## monoclinic Pd6In5Sn3 (space group Cm, #8)
PET-OMAD-S (machine-learned potential) results
enthalpy of formation: -0.42 eV per atom

## LaSe2 (space group P21/c)
MACE-MPA-0 (machine-learned potential) results
enthalpy of formation: -1.77 eV per atom

## ScInS2 (space group P63/mmc)
DFT (PBEsol) results
enthalpy of formation: -1.36 eV per atom

## orthorhombic ordered Zn0.5Mg0.5S0.75Se0.25 (space group Pmm2, #25)
DFT-LDA results
enthalpy of formation: -1.09 eV per atom

## orthorhombic ordered Hg0.25Zn0.75S0.25Te0.75 (space group Amm2, #38)
SevenNet-0 (machine-learned potential) results
enthalpy of formation: -0.43 eV per atom

## monoclinic LaY2In3Se6 (space group C2/m, #12)
DFT-LDA results
remark: doubtful: it includes the strain energy of another functional's geometry
enthalpy of formation: -1.26 eV per atom

## Sc4HfN5 (space group Immm)
HSE06 hybrid DFT results
remark: doubtful: it includes the strain energy of another functional's geometry
enthalpy of formation: -2.09 eV per atom

## rhombohedral Zn3Al2Te6 (space group R3, #146)
HSE06 hybrid DFT results
remark: doubtful: it includes the strain energy of another functional's geometry
enthalpy of formation: -0.59 eV per atom

## cubic BaAgSn (space group P2_13, #198)
SevenNet-0 (machine-learned potential) results
enthalpy of formation: -0.49 eV per atom

## monoclinic Ba3Mg3CdAu4 (space group Cm, #8)
r2SCAN meta-GGA results
enthalpy of formation: -0.63 eV per atom

## Cu8P (space group I4/mmm)
r2SCAN+D3(BJ) results
enthalpy of formation: -0.01 eV per atom

## rhombohedral Sc4Rh2Ga (space group R-3m, #166)
vdW-DF3-opt1 results
remark: doubtful: it includes the strain energy of another functional's geometry
enthalpy of formation: -0.74 eV per atom